Ru(0001) deposited on KCl(001) (rock salt type); r2SCAN+rVV10 (remark: this method failed a lab check: a work of adhesion's change between two substrates); work of separation W_sep: 0.470 J/m2; adhesion work (no more than twice the surface energy of the metal): 0.467 J/m2; contact angle (CA): 149 deg
Ru(0001) on Al2SiO5(101) (andalusite structure); r2SCAN+rVV10 with HSE06 band edges; n-SBH: 2.91 eV
Hg0.25Mg0.75S/Zn0.4375Cd0.5625S, strained to GaAs (001); HSE06 with spin–orbit coupling; CBO (Zn0.4375Cd0.5625S relative to Hg0.25Mg0.75S): -0.0681 eV; VBO (Hg0.25Mg0.75S relative to Zn0.4375Cd0.5625S): -0.302 eV; theoretical band gap of Hg0.25Mg0.75S: 2.88 eV; theoretical band gap of Zn0.4375Cd0.5625S: 2.51 eV
CoAl(110) deposited on TaN(11−20) (ε-TaN structure); r2SCAN+rVV10; work of separation W_sep: 2.51 J/m2; adhesion work (no more than twice the surface energy of the metal): 2.51 J/m2; contact angle (CA): 93.4 deg; interface spacing: 1.72 Å
F-43m GaP(110) grown on R-3m RbLaSe2(10-14); r2SCAN+rVV10 with HSE06 band edges; VBO (GaP relative to RbLaSe2): 0.346 eV; CBO (GaP relative to RbLaSe2): -0.312 eV
P4/mmm Sr2Nb5O9(001) on a P-6m2 WC(10-10) substrate; r2SCAN+rVV10; work of separation W_sep: 2.94 J/m2; shortest interfacial contact distance: 2.27 Å; Φ(Sr2Nb5O9) − Φ(WC): -2.80 eV
P21/m ZrS3(001) on Fd-3m Ge(111); r2SCAN+rVV10 with HSE06 band edges; VBO (ZrS3 relative to Ge): -0.839 eV; CBO (ZrS3 relative to Ge): 0.456 eV
Cr(110) on SrMoO4(001) (scheelite structure); r2SCAN+rVV10; interface spacing: 1.39 Å
Cmc2_1 WP2(010) on a P6_3/mmc InSe(0001) substrate; r2SCAN+rVV10; shortest interfacial contact distance: 3.26 Å; interface dipole potential: 0.196 eV
Fm-3m Ag(100) on a Pbcn FeAl3Si2(001) substrate; r2SCAN+rVV10; work of separation W_sep: 2.32 J/m2; shortest interfacial contact distance: 2.48 Å; Φ(Ag) − Φ(FeAl3Si2): -0.416 eV
Sn(100) deposited on ZrO2-terminated BaZrO3(001) (cubic perovskite type); r2SCAN+rVV10 with HSE06 band edges; n-SBH: 1.59 eV
GaGeO3 (P-31m); HSE06 (remark: or more); minimum vertical separation between the two lowest conduction bands near the CBM (HSE06): 3 eV